First-principles data

| Formula | Space group | Theory | Remark | Bulk modulus [GPa] |
|---|---|---|---|---|
| SnSi6C | Cm, no. 8 | PET-OMAD-S (machine-learned potential) | - | 95 |
| AuAlS2 (gold aluminum sulfide) | R-3m, no. 166 | DFT-PBEsol | - | 86 |
| BaHgSe2 (barium mercury selenide) | Amm2, no. 38 | PET-MAD-S 1.6 (machine-learned potential) | - | 34 |
| SnGe7C4 | P3m1, no. 156 | DFT-PBEsol | - | 110 |
| intermetallic AlCoRuNi | Pmmm, no. 47 | DFT-PBEsol | - | 216 |
| CuGa3As2Te2 | P-4m2 | PET-OMat-S (machine-learned potential) | - | 53 |
| Na2PbSnCl6 | R3 | DFT-PBEsol | - | 20 |
| CuIn3P2Te2 | P-4m2, no. 115 | DFT-PBEsol | - | 58 |
| ZrTi2C | Cmmm | SevenNet-l3i5 (machine-learned potential) | - | 92 |
| SrLuAgSe3 (strontium lutetium silver selenide) | Cmcm, no. 63 | PET-OMAD-S (machine-learned potential) | - | 47 |
| Bi4SOSe2Cl4 | Cm, no. 8 | MACE-MPA-0+D3(BJ) (machine-learned potential) | doubtful: it relaxed to a cell whose proportions differ from the given one's by over 8% | 26 |
| Sn2GeSiO8 | C2/m, no. 12 | PET-MAD-S 1.6 (machine-learned potential) | - | 236 |
| CsLaSe2O8 | P-3m1, no. 164 | MACE-MPA-0 (machine-learned potential) | - | 25 |
| Mg4IrPtSi2 | P-6m2 | DFT-PBEsol | - | 112 |
| Cd6SeTe5 | P-4m2 | PET-OMat-S (machine-learned potential) | - | 36 |
| CaLiSn | I4/mmm | DFT-HSE06 | - | 34 |
| MnFe3 | Pm-3m | PET-OMat-S (machine-learned potential) | - | 51 |
| Al3Pb | Pm-3m | EAM (force field) | - | 56 |
| Ta2NbPt | P4/mmm | PET-OMat-S (machine-learned potential) | - | 205 |
| intermetallic Sr2AgCd | Amm2, no. 38 | DFT-HSE06 | - | 24 |
| intermetallic TaIrCu4 | F-43m, no. 216 | PET-OMat-S (machine-learned potential) | - | 199 |
| intermetallic LaCo5Al2 | I4/mmm, no. 139 | PET-OMat-S (machine-learned potential) | - | 113 |
| YMgAl4 | F-43m | MACE-MPA-0 (machine-learned potential) | - | 72 |
| ScZn2SbS6 | R3 | DFT-PBEsol | - | 83 |